WO3 (space group Pbcm), uniaxial [100] strain of -1.5% by HSE06 → cell parameter a 3.843 Å, lattice parameter b 7.731 Å, c 7.432 Å, crystal density 6.975 g/cc, average nearest-neighbor distance 1.788 Å, shortest O–neighbor distance in the first coordination shell 1.754 Å [measured: unstrained WO3 (P21/c): density = 7.16 g/cm³]
HgP2 (space group P63/mmc), pressurized to 8 GPa by rVV10 → cell parameter a 3.248 Å, c 12.83 Å, crystal density 7.440 g/cc, average nearest-neighbor distance 2.562 Å, shortest P–neighbor distance in the first coordination shell 2.244 Å, maximum distance from P to its first-shell neighbors 2.244 Å